First-principles data

Task: estimate the the Wannier-Mott model (on r2SCAN's masses and permittivity) result for B4 S7 Sn1 [Pmn2_1] (remark: by the Wannier-Mott model).
Answer: calculated binding energy of the exciton associated with the optical gap 0.12 eV